compound	space group	case	theory	remark	result
ordered Ta0.5Nb0.5Zn2Tl	P4/mmm	(2,2) superlattice	PBEsol+DMFT	-	largest lasting moment of a d shell in the paramagnet 0.083 μB; largest instantaneous moment of a d shell 1.759 μB; mass enhancement of the quasiparticles 1.061
Cd3Zn3Se2Te4	Pm	-	PET-MAD-S 1.6 (machine-learned potential)	-	bulk modulus 44 GPa
ordered Cs0.5Rb0.5ZnP	P-3m1	-	SCAN+rVV10	-	hole mass (harmonic mean over directions) 0.210 m_e
AgIn3SbAsSe2	Pmm2	(3,3) superlattice	AM05	doubtful: it includes the strain energy of another functional's geometry	formation energy -0.3 eV/atom
Co2Cu3Pd3	Pmmn	(2,2) superlattice	MACE-MPA-0 (machine-learned potential)	-	formation energy 0.1 eV/atom
Zr2NbVC2N2	Pmm2	(1,1) superlattice	DFT (PBEsol)	-	formation energy -1.1 eV/atom
TiPt2Se3S3	R3	(1,1) superlattice	PBEsol+DMFT	-	largest lasting moment of a d shell in the paramagnet 0.000 μB; largest instantaneous moment of a d shell 1.432 μB
NbFeCo4	F-43m	-	mBEEF	-	net magnetic moment 1.3 μB/atom
MgZnSi	P42/mmc	(1,1) superlattice	DFT (r2SCAN)	-	formation energy 0.0 eV/atom
ordered Sr0.5Ca0.5TiO3	P4/mmm	(2,2) superlattice	SOGGA	-	volume 12 Å³/atom
ordered Ta3Al0.5Ga0.5	Amm2	(1,1) superlattice	rSCAN	-	density of states within about 0.4 eV of the Fermi level 0.521 states/eV per atom
ZrCrV4C2	Amm2	(1,1) superlattice	optB88-vdW	-	density of states within about 0.4 eV of the Fermi level 0.768 states/eV per atom
ordered Ba0.5Sr0.5C2	Cm	(1,1) superlattice	rSCAN	doubtful	hole mass (harmonic mean over directions) 2.825 m_e
TaPd2Ni	I4/mmm	-	BEEF-vdW	-	density of states within about 0.4 eV of the Fermi level 0.484 states/eV per atom
phi-AgIn2	I4/mcm	-	DFT (r2SCAN)	-	formation energy 0.0 eV/atom
NdPt2Si2	I4/mmm	-	DFT (r2SCAN)	doubtful: the cell isn't fully relaxed	volume 18 Å³/atom
Ba2MgCu3Sb4	P-4m2	-	DFT (LDA)	doubtful: it includes the strain energy of another functional's geometry	formation energy -0.5 eV/atom
ZrNiCuAl	P-3m1	-	DFT (PBEsol)	-	volume 15 Å³/atom
LiLa2AuO2Te2	P-4m2	-	vdW-DF2	-	volume 24 Å³/atom
LaFeGe	P4/nmm	-	MACE-MPA-0 (machine-learned potential)	-	volume 21 Å³/atom
ordered InSe0.5S0.5	P4/mmm	(1,1) superlattice	HSE12s	-	volume 24 Å³/atom
TaNbGa	I4mm	-	hybrid DFT (HSE06)	-	theoretical band gap 0.0 eV
BaAuGa	Pnma	-	mBEEF	doubtful: it includes the strain energy of another functional's geometry	formation energy -0.7 eV/atom
Co2Ni3Pt3Al4	Pc	(2,2) superlattice	PET-OMat-S (machine-learned potential)	-	volume 13 Å³/atom